DFT results

compound, space group, system, functional, remark, result
FePdB2, Imma, spins alternating (100) planes, DFT (r2SCAN), doubtful: it includes the strain energy of another functional's geometry, E − EFM (reference started ferromagnetic) 16.29 meV per Fe atom
Sc4In3Ge, "Pmm2, #25", -, MACE-MPA-0 (machine-learned potential), -, incompressibility 64 GPa